{"compound": "Pb4SnSe4Te(010) slab", "space_group": "Cm, No. 8", "system": "6.5 Å thick", "method": "DFT (PBEsol)", "electron affinity [eV]": 4.1}
{"compound": "Ca2Pb(100) slab", "space_group": "Pnma, No. 62", "system": "7.4 Å thick", "method": "DFT (r2SCAN)", "electron affinity [eV]": 2.4}